Simulation summary

a pair of neutral Ga and Y atoms in vacuum (most stable electronic state found within the spin-unrestricted approach) was studied in scalar-relativistic r²SCAN, where its difference between the numbers of majority- and minority-spin electrons at 1.3 Å equals 0.00, its difference between the numbers of majority- and minority-spin electrons at 1.4 Å equals 0.00, its difference between the numbers of majority- and minority-spin electrons at 1.5 Å equals 0.00, its difference between the numbers of majority- and minority-spin electrons at 1.6 Å equals 0.00, its difference between the numbers of majority- and minority-spin electrons at 1.8 Å equals 0.00 and its difference between the numbers of majority- and minority-spin electrons at 2 Å equals 2.

Within scalar-relativistic LDA, a pair of neutral Sr and Cs atoms in vacuum (most stable electronic state found within the spin-unrestricted approach) (remark: unlike r2SCAN's) is found to have a difference between the numbers of majority- and minority-spin electrons at 1.5 Å of 1.

an isolated pair of neutral Cu and In atoms (lowest electronic state found, spin-unrestricted) was studied in scalar-relativistic PBE0 (remark: unlike r2SCAN's), where its difference between the numbers of majority- and minority-spin electrons at 0.45 Å equals 0.00.

Within scalar-relativistic PBE0, a pair of neutral Be and Cd atoms in vacuum (most stable electronic state found within the spin-unrestricted approach) (remark: unlike r2SCAN's) is found to have a difference between the numbers of majority- and minority-spin electrons at 1.8 Å of 0.00.